DFT results

- In3PSb2 in Cm, (010) surface, 13.4 Å film: WC electron affinity (EA) 3.97 eV
- ZrWMo<sub>2</sub>S<sub>8</sub> in P3m1, no. 156: r2SCAN+SOC electronic DOS in a window of about ±0.4 eV centered on the Fermi energy 0.135 states/eV per atom
- BeZn<sub>3</sub>Se<sub>3</sub>S in R3m, no. 160: OFR2 directionally averaged hole effective mass (harmonic mean) 0.361 m_0, energy of mixing ΔE<sub>mix</sub> (reference states: BeZn<sub>3</sub>Se<sub>4</sub> and BeZn<sub>3</sub>S<sub>4</sub>, both in space group P-43m) 8.225 meV per atom
- ScIn<sub>3</sub>Al<sub>4</sub>N<sub>8</sub> in C2, no. 5, substitutional O on the N site (O<sub>N</sub>) (site 1 of 4), 1 in 16: DFT (r2SCAN) unit-cell edge length a 6.665 Å, lattice constant b 9.131 Å, c lattice constant 6.672 Å, mean distance between the dopant and its 2 nearest neighbours 1.866 Å, volume change per atom 0.654 %
- Cu2Al2SeTe3 in C2, I substituting for Te (site 1 of 2), 8.33% I: DFT (r2SCAN) unit-cell edge length a 13.12 Å, lattice constant b 5.942 Å, c lattice constant 5.983 Å, mean distance between the dopant and its 4 nearest neighbours 2.811 Å, volume change per atom 1.304 %
- Mo5Se8Te2, neutral Se vacancy (site 7 of 8) in a sheet, 30-atom cell: HSE06@PBE E<sub>vac</sub> − E<sub>VBM</sub> 5.25 eV
- YOs<sub>2</sub>Si<sub>2</sub> in I4/mmm, no. 139, neutral vacancy on the Si sublattice (V<sub>Si</sub>), 25-atom cell: DFT (r2SCAN) electronic DOS in a window of about ±0.4 eV centered on the Fermi energy 0.566 states/eV per atom
- Ta2W2MoSi10 in Fmm2, neutral W vacancy (site 1 of 2), 45-atom cell: r2SCAN+SOC electronic DOS in a window of about ±0.4 eV centered on the Fermi energy 0.251 states/eV per atom
- (100) MgAg<sub>2</sub>GeSe<sub>4</sub> surface in I-4, no. 82, 5.9 Å film: hybrid DFT (HSE06) theoretical E<sub>g</sub> (direct) 2.759 eV
- (101) anti-rutile dititanium nitride surface, 5.1 Å film: DFT (PBEsol) work function φ 3.05 eV
- (110) LaYAuZn surface in P4mm, no. 99, 7.7 Å film: vdW-DF-C09 (remark: doubtful: it includes the strain energy of another functional's geometry) specific surface energy 1.37 J/m²
- Mg<sub>2</sub>CdZnTe<sub>4</sub> in R3m, no. 160: hybrid DFT (HSE06) theoretical E<sub>g</sub> (direct) 2.065 eV
- (100) BaSrW<sub>2</sub>O<sub>8</sub> surface in I-4m2, no. 119, 3.9 Å film: hybrid DFT (HSE06) mean NN distance 1.901 Å, film thickness t from the outermost nuclear positions 2.715 Å, shortest interatomic distance 1.751 Å
- (101) LaAgF<sub>4</sub> surface in P4/mmm, no. 123, 9.9 Å film: hybrid DFT (HSE06) electron affinity (EA) 2.67 eV
- (10-10) Ta<sub>2</sub>RuN<sub>3</sub> surface in P-62m, no. 189, 4.4 Å film: WC electronic DOS in a window of about ±0.2 eV centered on the Fermi energy 1.029 states/eV per atom
- beta-osmium tetraphosphide: r2SCAN+rVV10 median photon energy of the optical transitions 4.604 eV
- V<sub>4</sub>W<sub>5</sub> in C2/m, no. 12: MACE-MPA-0 (machine-learned potential) softest optical mode frequency at q = 0 (negative if unstable) 112.3 cm-1
- Co<sub>2</sub>NiCuAl<sub>4</sub> in Pmm2, no. 25, substitutional Pd on the Co site (Pd<sub>Co</sub>) (site 2 of 2), 1 in 8: hybrid DFT (HSE06) electronic DOS in a window of about ±0.4 eV centered on the Fermi energy 0.227 states/eV per atom
- (110) KAuC<sub>2</sub> surface in P4/mmm, no. 123, 6.0 Å film: DFT (r2SCAN) E<sub>vac</sub> − E<sub>VBM</sub> 5.00 eV
- Sn<sub>2</sub>Ge<sub>3</sub>Se<sub>2</sub>Te<sub>3</sub> in R3m, no. 160: DFT (PBEsol) softest optical mode frequency at q = 0 (negative if unstable) 27.95 cm-1
- Pt<sub>3</sub>Ni<sub>5</sub> in Cmmm, no. 65, substitutional Au on the Pt site (Au<sub>Pt</sub>) (next to 8 Ni and 4 Pt), 1 in 12: DFT (r2SCAN) substitution energy E<sub>sub</sub> 0.61 eV
- (100) LaPtBN surface in P4/nmm, no. 129, 7.6 Å film: DFT (PBEsol) work function φ 3.16 eV
- (010) TaNb<sub>2</sub>Mo<sub>3</sub> surface in Amm2, no. 38, 8.0 Å film: HSEsol electronic DOS in a window of about ±0.2 eV centered on the Fermi energy 0.726 states/eV per atom
- B2 cobalt aluminide, substitutional Ge on the Al site (Ge<sub>Al</sub>), 1 in 16: DFT (r2SCAN) unit-cell edge length a 2.824 Å, mean distance between the dopant and its 8 nearest neighbours 2.425 Å, volume change per atom 0.121 %